Computed values

SevenNet-l3i5 (machine-learned potential) run on orthorhombic MnPt2Zn8(010) surface [Immm, no. 71], 10.5 Å thin film (remark: not the ground state) finished: E_surf = 0.67 J/m²
HSE06 run on In2Al2N3P [Pm], neutral P interstitial, 32-atom cell, from the pure elements (remark: doubtful: it includes the strain energy of another functional's geometry) finished: ΔEf = 2.82 eV